crystal	symmetry	system	functional	remark	result
Al/Ir-terminated IrAl(110) surface with adsorbed Al(N(CH$_{3}$)$_{2}$)3Cl	-	-	optB88-vdW//rev-vdW-DF2	the same calculation in rev-vdW-DF2 missed its lab check	formation energy (against Al(s), CH4(g), NH3(g), HCl(g) and H2(g)) 0.54 eV
tetragonal (P42/nmc) ZrO2 with Zn on 3.12% of the cation sites and compensating vacancies on 1.56% of the O sites	-	clamped to the polar phase's (111) plane at +2% biaxial strain, in its own lowest orientation, one quasi-random Zr31ZnO63 cell	r2SCAN+rVV10	this method missed its lab check; the tetragonal cell is distorted, and is tetragonal only on average	mean static permittivity (at fixed strain) 35.5; static permittivity normal to the film (at fixed strain, with its fourfold axis at about 55° to the film's normal) 30.0; lowest principal static permittivity (at fixed strain) 20.2; middle principal static permittivity (at fixed strain) 38.9; highest principal static permittivity (at fixed strain) 47.3
CH₃C(CH)CHC(CH₂)CH₃ adsorbed on the Ru (0001) facet	-	-	rev-vdW-DF2	-	net Bader charge on the adsorbate -0.73 e; work function change on adsorption (one adsorbate per 1.02 nm²) -1.07 eV; highest harmonic wavenumber of the adsorbate 3020 cm-1
beta-Ga₂O₃	#12	Cu_Ga, charge +1, spin 3/2, on the Ga site with 6 O at a mean 2.00 Å, about Cs symmetry, nucleus: Cu with 6 O at 1.94 to 2.03 Å, part of the defect and with the most spin	DFT-HSE06	transition-metal guests' couplings missed their lab check; much of the isotropic part may be the PAW potential's error; the orbital term is left out, and may be large	isotropic ⁶³Cu hyperfine coupling a -208 MHz